DFT results

With DFT-PBEsol, we obtain for Cs2CN2 in C2/m a volume of 23.3 Å3/atom. With SevenNet-l3i5 (machine-learned potential), we obtain for Mg3Au2Ag in P4/mmm a C44 of 22.05 GPa, an isotropic Poisson ratio (VRH) of 0.435, a v_L (polycrystal) of 3.216 km s⁻¹, a v_t (polycrystal) of 1.092 km s⁻¹ and a θ_D from elastic constants of 140.5 K. With DFT-r2SCAN, we obtain for Al5 As4 Sb1 in I4̄m2 (remark: without LO-TO splitting) a highest Γ-point phonon frequency of 383 cm⁻¹. With DFT-PBEsol, we obtain for Al1 As4 Ga3 in P3m1 (remark: without LO-TO splitting) a highest Γ-point phonon frequency of 364 cm⁻¹.